Crystal	Space group	System	Theory	Remark	Defect formation energy at the valence band maximum (q = 0) [eV]	Defect formation energy at the valence band maximum (q = -1) [eV]
B2BaSe4	Cc, #9	K substitutional on Ba (K_Ba), in the growth that favours it most	r2SCAN+rVV10 with HSE06 band edges	further charges may be stable	0.70	1.26